Simulation summary

[LAK on r²SCAN geometries] a-InGaZnO4 (low density, 4.75 g/cc), In atom (bonded to 5 O; 3.88 Å from the defect) at an O vacancy holding one H (charge +1; as H on metal; the missing O was bonded to 2 In, 1 Ga and 1 Zn; nearest metals Zn at 2.1 Å, Ga at 2.2 Å, In at 2.6 Å, In at 2.7 Å and Ga at 3.3 Å) (remark: such values missed their lab check, which had only other elements; a learned potential made the glass; the sign means little, as η is near 1): ¹¹⁵In NQCC (C_Q) = -181 MHz